## unsupported (001) nanosheet comprising 4 cationic layers of m-ZrO2 (P21/c), before adsorption
r²SCAN+rVV10 results
remark: not checked against measurements
mean cation q_Bader (cation layer 1 from the surface, two-face average): 2.60 e
mean cation q_Bader (cation layer 2 from the surface, two-face average): 2.67 e

## AlN(10-10), with one NH2 on each top Al and one H on each top N, after replacing 6.5 NH2 per nm² by Cl, removal of one surface atom as AlCl3(g), 0.93 nm² cell
rev-vdW-DF2//r²SCAN+rVV10 results
remark: not checked against measurements; an upper bound
removal energy of the most easily removed site found, with surface species providing any ligands: 6.00 eV

## an adlayer of atomic O on Al/Co-terminated CoAl(110), 0.91 nm² cell
r²SCAN+rVV10//rev-vdW-DF2 results
remark: not checked against measurements; the slab's lower magnetic state isn't used
ΔEf per adsorbate at 1.1 nm^-2 vs. O2(g), mean: -3.32 eV

## a-SiC:H with 42 at.% H (modeled as Si40C44H60), reaction Si-H + NH3 → Si-NH2 + H2 of one molecule with one Si-H bond, at one 1.5 Å bond picked for a low product, with the attacked Si bonded to 1 H and 3 C, and the leaving H to 1 Si, in the product
r²SCAN+rVV10 results
remark: the glass is a bond-switching model
Si(attacked)–N(molecule) distance: 1.77 angstrom

## Ru(CH3C(CH2)C(CH2)CH2)* → Ru* + CH3C(CH2)C(CH2)CH2* on the Al-terminated RuAl(100) surface
harmonic transition-state theory on optB88-vdW//rev-vdW-DF2 results
remark: the same calculation in rev-vdW-DF2 missed its lab check on barriers; DFT didn't follow the whole path
log10 of the forward rate coefficient in s⁻¹ at 200 °C: -1.6
log10 of the forward rate coefficient in s⁻¹ at 300 °C: 1.1
log10 of the forward rate coefficient in s⁻¹ at 400 °C: 3.0
log10 of the backward rate constant in site⁻¹ s⁻¹ at 300 °C and unit coverages: 5.7

## Co [P63/mmc], free-standing 1.39 nm thick (0001) film, 7 atomic layers
DFT-PBEsol results
relaxed interlayer spacing d_1,2 (layers numbered from the top): 1.925 angstrom
relaxed interlayer spacing d_2,3 (layers numbered from the top): 2.006 angstrom
relaxed interlayer spacing d_3,4 (layers numbered from the top): 1.970 angstrom

## *CH2CH → *CH2C + *H over Ir(211)
rev-vdW-DF2 results
remark: this method missed its lab check
reaction barrier measured from the adsorbed reactant: 0.55 eV

## gas-phase dissociative electron attachment e⁻ + ZnEtF → ZnF⁻ + C2H5
B2GP-PLYP-D3(BJ)//ωB97X-D3(BJ) results
remark: not checked against measurements
thermochemical reaction threshold ΔE(0 K): 1.04 eV

## pristine Cu(111), O atom (bonded to H and C) of intact adsorbed HCOOH, coverage 1.14 × 10¹⁴ cm⁻²
PBEsol ΔSCF on r²SCAN+rVV10 geometries results
remark: not checked against measurements
O 1s BE shift (adsorbate-free surface WF added, ref. O bound to H and C in HCOOH gas): -2.33 eV

## SiI2OH(a) → SiIOH(a) + I(a) on the Si-terminated (112) face of the tetragonal polymorph of WSi2
r²SCAN+rVV10//rev-vdW-DF2 results
remark: the same calculation in rev-vdW-DF2 missed its lab check; the saddle has no imaginary mode on a rigid slab
reaction barrier measured from the adsorbed reactant: 0.03 eV

## pristine Ru(0001), surface Ru atom (bonded to 9 Ru, and to Cl and Mo of the adsorbate; 0.1 Å above the adsorbate-free surface's top heavy atom) beside the adsorbed product of the step MoOCl4 → MoOCl3* + Cl*, coverage 0.99 × 10¹⁴ cm⁻²
r²SCAN on r²SCAN+rVV10 geometries results
remark: the product may have lower forms
ground-state partial charge on Ru from Bader analysis: 0.05 e
final-state partial charge on Ru from Bader analysis, including the charge of the core hole: -0.23 e

## gas-phase dissociative ionization e⁻ + ZrCl2(NMe2)2 → ZrCl2(NMe2) + NMe2⁺ + 2 e⁻
ωB97M-V//ωB97X-D3(BJ) results
remark: not checked against measurements; a ground state's spin is unsure; the ion is taken intact, though it has a lower isomer
thermochemical reaction threshold ΔE(0 K): 12.60 eV

## wurtzite GaN [P63mc], Pt on Ga's site, charge 0, spin 3/2, about C3v symmetry, nucleus: Pt with 4 N at 2.09 to 2.10 Å, part of the defect and with the most spin
PBEsol on HSE06 geometries results
remark: transition-metal guests' couplings missed their lab check; the orbital term is left out, and may be large
¹⁹⁵Pt dipolar hyperfine constant A_dip (A∥ = A_iso + 2A_dip): 3.12 MHz

## dimerized (100) face of Si0.5Ge0.5 (2×1 reconstruction, every dimer atom singly Cl-terminated), reaction AsH3 → AsH2* + H*, lateral cell area 1.22 nm², under 10 Pa of gas
transition-state theory on optB88-vdW//r²SCAN+rVV10 results
remark: r2SCAN+rVV10 missed its lab check on sticking probabilities; one random arrangement of the alloy; the product can fall back, so it assumes a further step that takes 1 s; with estimated vibrations
lg(r_net / s⁻¹) per site, competing pathways excluded, T = 150 °C: -15.9
lg(r_net / s⁻¹) per site, competing pathways excluded, T = 250 °C: -15.0
lg(r_net / s⁻¹) per site, competing pathways excluded, T = 350 °C: -14.7
lg(r_net / s⁻¹) per site, competing pathways excluded, T = 450 °C: -14.4

## clean TiN(100), reaction Mo(PhEt)2 → Mo(PhEt)* + PhEt* (Mo(PhEt)2 = bis(ethylbenzene)molybdenum) at a full inhibitor layer of trimethoxy(propyl)silane (bound by Si(nPr)(OMe)3 → SiC5H13O2* + CH3O*; 1.7 per nm²), less one molecule per cell,, lateral cell area 1.78 nm², under 10 Pa of gas
transition-state theory on rev-vdW-DF2//r²SCAN+rVV10 results
remark: not checked against measurements; a by-product's leaving isn't counted; a spectator ligand has slipped on or left its metal; an unconfirmed saddle; its electronic state is in doubt; with estimated vibrations
lg(r_net / s⁻¹) per site, competing pathways excluded, T = 150 °C: -17.2
lg(r_net / s⁻¹) per site, competing pathways excluded, T = 250 °C: -14.3
lg(r_net / s⁻¹) per site, competing pathways excluded, T = 350 °C: -12.3

## INT2 structure on the aqueous-phase pathway for W–O scission of WO2(OH)-OWO2OH (a molecular model of WO3) by the HF2⁻ anion, 3 further explicit waters, etchant at 1 mol/L, a path on which the metal first binds the new group; at this point: with the bond whole and a new group other than water on the metal
ωB97M-V/SMD//B3LYP-D4 results
Wiberg bond index of the W–O bond to the leaving group: 0.70
charge of the central W in Knizia's intrinsic atomic orbital scheme: 2.15 e
partial charge on the leaving oxygen from intrinsic atomic orbital analysis: -0.84 e

## R-type 2L-WS2 in a sliding-induced stacking transition from AbA BcB to AbA CaC, out-of-plane pressure of 4 GPa, stacking labeled bottom to top, anions in uppercase
DFT (LDA) results
remark: not checked against measurements
in-plane lattice constant held at the single-layer value: 3.131 angstrom
change in the electrostatic potential step (top vacuum minus bottom vacuum): 275.8 mV
2D switchable OOP polarization (half the absolute change in dipole moment per area): 1.221 pC/m
potential energy barrier for sliding one layer over the other: 44.00 meV per unit cell
activation energy per unit area for layer sliding: 5.183 meV Å⁻²
maximum interlayer shear stress: 1446 MPa

## clean Co(0001) vs. SiOCH modelled as methylated a-SiO2 with 2.8 Si-CH3/nm² and 1.4 OH/nm², initial uptake of tricarbonyl(2,3-dimethylbutadiene)ruthenium with no inhibitor, precursor supplied at 10 Pa
transition-state theory on r²SCAN+rVV10 (no better than guessing on published processes) results
remark: this method missed its lab check on sticking probabilities; first steps on ideal surfaces, not a film's selectivity; one patch of a glass that a learned potential made; the limits are for a further step that takes 1 s or no time; the slab may have a lower form; this approach missed its lab check on selectivity; uptake on Co(0001) may be too high; uptake on SiOCH may be too low
log10 uptake-rate ratio, Co(0001) over SiOCH, at 250 °C (lower bound): 12.0
log10 uptake-rate ratio, Co(0001) over SiOCH, at 350 °C (lower bound): 11.1
upper limit of log10 of the uptake rate on Co(0001) over that on SiOCH at 250 °C: 13.6
upper limit of log10 of the uptake rate on Co(0001) over that on SiOCH at 350 °C: 13.7

## scission of the bond to F in gaseous CF3CH=CHF yielding CF3CHCH, parent molecule: (E)-1,3,3,3-tetrafluoropropene
B2GP-PLYP-D3(BJ)//ωB97X-D3(BJ) results
remark: not checked against measurements
D_0: 5.28 eV

## OH-terminated amorphous Al2O3 (7.2 OH nm⁻²), C atom (bonded to O and 2 C; C-O 1.25 Å, C-C 1.39 to 1.54 Å) of intact adsorbed hexafluoroacetylacetone (enol), coverage 0.90 × 10¹⁴ cm⁻²
HSE06 ΔSCF on r²SCAN+rVV10 geometries results
remark: not checked against measurements; one small patch, and a learned potential made the glass; the surface is metastable, as it has a lower form; less sure, as electrons probably drifted into a level that the hole pulls down
XPS chemical shift of C 1s referenced to C bound to O and 2 C in gaseous Hhfac, with bond lengths to heavy atoms of 1.23, 1.43 and 1.54 Å: -1.35 eV

## interstitial N at the coincidence interface of Al-terminated θ-CuAl2(001) with O-terminated α-quartz SiO2(0001), A = 1.08 nm² per solute, coincidence lattice of 3:5 surface meshes, azimuthal rotation 15°, SiO2 strained by 3.5% and -0.4%
DFT (r2SCAN) results
remark: not checked against measurements; an idealized interface, with no sites tried inside the SiO2; the partner has distorted; the conductor would break within itself first; the fracture surfaces are metastable; the bare oxygen-rich face may have a lower form
ΔEFS of an interstitial solute, bulk CuAl2 site to CuAl2 fracture surface (negative if bound): -0.14 eV

## amorphous In-Ga-Zn oxide (In:Ga:Zn = 3:1:2), O atom (bonded to 3 In and 1 Zn at 1.98 to 2.17 Å), defect-free, quenched sample 6
LAK on r²SCAN geometries results
remark: such values missed their lab check; a learned potential made the glass
¹⁷O C_Q: 1.01 MHz

## low-density non-crystalline InGaZnO4 (mass density 5.24 g/cm³), In atom (with a share of the trapped electrons; neighbours O at 2.06, 2.09 and 2.25 Å; nearest metal In at 2.76 Å; 2.13 Å from the defect) at an O vacancy holding one H (charge -1; as H on metal; the missing O was bonded to 2 In and 2 Zn; nearest metals In at 1.5 Å, In at 2.1 Å, Zn at 2.5 Å, Zn at 2.6 Å and Ga at 3.9 Å)
LAK on r²SCAN geometries results
remark: such values missed their lab check, which had only other elements; a learned potential made the glass; metals trap two of the electrons, and in HSE06 such forms are almost never as stable as charge +1; the sign means little, as η is near 1
¹¹⁵In quadrupolar coupling constant C_Q: -289 MHz
EFG asymmetry parameter η: 0.96

## amorphous In2O3, O atom (bonded to 4 In; 2.66 Å from the defect) at an O vacancy holding two H (charge +2; as one H on metal and a hydroxyl; the missing O was bonded to 4 In; nearest metals In at 1.9 Å, In at 2.2 Å, In at 2.3 Å, In at 2.5 Å and In at 3.7 Å)
DFT (r2SCAN) results
remark: not checked against measurements; a learned potential made the glass; without the cell's charged background, about 0.2 eV higher per unit of positive charge; with the core hole its sign may differ
initial-state oxygen 1s core-electron binding energy minus its mean value in the film without defects: 0.69 eV
initial-state O 1s core-level shift (CLS) from the same atom's binding energy in the pristine structure: 0.39 eV